Calculated properties

## Li4SrSe2I2 in P4/mmm
PET-OMat-S (machine-learned potential) results
lowest zone-centre optic mode frequency (negative when imaginary): 24.15 cm^-1

## HfSe in P-6m2
PBEsol results
lowest zone-centre optic mode frequency (negative when imaginary): 213.8 cm^-1

## CdSbAlS4 in I-4
PET-OMAD-S (machine-learned potential) results
lowest zone-centre optic mode frequency (negative when imaginary): 47.56 cm^-1

## PbZnSSe in R3m
PET-OMat-S (machine-learned potential) results
lowest zone-centre optic mode frequency (negative when imaginary): 36.99 cm^-1

## LiYCu4 in F-43m
MACE-MPA-0 (machine-learned potential) results
lowest zone-centre optic mode frequency (negative when imaginary): 103.2 cm^-1

## FeCrGe in P63/mmc
PET-OMat-S (machine-learned potential) results
lowest zone-centre optic mode frequency (negative when imaginary): 25.07 cm^-1

## Zn2SeTe in P3m1
MACE-MPA-0 (machine-learned potential) results
lowest zone-centre optic mode frequency (negative when imaginary): 45.88 cm^-1

## InGa3TeSe3 in P3m1
PBE+D3(BJ) results
lowest zone-centre optic mode frequency (negative when imaginary): 18.90 cm^-1

## Hf2Ti2N3 in R3m
PET-OMat-S (machine-learned potential) results
lowest zone-centre optic mode frequency (negative when imaginary): 63.40 cm^-1

## Ge5Si in P3m1, ε_biax = +2.25% in the (11-20) plane, all other strains zero
Tersoff (force field) results
lowest zone-centre optic mode frequency (negative when imaginary): 92.90 cm^-1

## MgCu4S5 in I-4
PET-MAD-S 1.6 (machine-learned potential) results
lowest zone-centre optic mode frequency (negative when imaginary): 89.13 cm^-1

## brookite (TiO2), -1.5% (100) biaxial strain
GFN1-xTB (tight binding) results
lowest zone-centre optic mode frequency (negative when imaginary): 90.03 cm^-1